DFT results

interstitial C near the interface of SiO2 on the polar faces of 4H-SiC (model 3), 0.6 Å into the amorphous SiO2 from interface 2, the C face, (000-1), of 4H-SiC against SiO2, bonded to 1 C + 1 O at charge +2, bonded to 1 C + 1 H + 1 O + 1 Si at charge -2
functional: r2SCAN
remark: one site in one model; includes a wider rearrangement of the stack; a charge may be bound only by the small cell; the same calculation in HSE06 missed its lab check
defect effective U parameter centered on charge state 0: 3.02 eV